DFT results

gas-phase dissociative electron attachment e⁻ + Si(allyl)Me3 → SiMe3⁻ + allyl by B2GP-PLYP-D3(BJ)//ωB97X-D3(BJ) (remark: not checked against measurements) => Eth (thermochemical, 0 K) 2.46 eV
gas-phase ion-pair formation e⁻ + P(NMe2) → P⁻ + NMe2⁺ + e⁻ by ωB97M-V//ωB97X-D3(BJ) (remark: not checked against measurements; a ground state's spin is unsure; the ion is taken intact, though it has a lower isomer) => Eth (thermochemical, 0 K) 11.04 eV